First-principles data

Formula, Functional, Remark, log10 k_des (s⁻¹) at 200 °C, log10 k_des (s⁻¹) at 300 °C, log10 k_des (s⁻¹) at 400 °C
Al(C2H5)3 on the Al-terminated (001) surface of θ-phase CuAl2, detailed balance with unit sticking on r2SCAN+rVV10//rev-vdW-DF2, the same calculation in rev-vdW-DF2 missed its lab check on binding energies, 4.3, 6.7, 8.3
SiH4 adsorbed on Mo/Si-terminated tetragonal MoSi2(110), detailed balance with unit sticking on optB88-vdW//rev-vdW-DF2, the same calculation in rev-vdW-DF2 missed its lab check on binding energies, 3.5, 5.6, 7.1
SiH3CH2CHCH2 adsorbed on Si-terminated MnP-type RhSi(011) (axes b < a < c), detailed balance with unit sticking on rev-vdW-DF2, this method missed its lab check on binding energies, 7.9, 9.8, 11.0
CH3I adsorbed on Si-terminated NbSi2(10-12), detailed balance with unit sticking on optB88-vdW//rev-vdW-DF2, the same calculation in rev-vdW-DF2 missed its lab check on binding energies, 8.5, 9.6, 10.3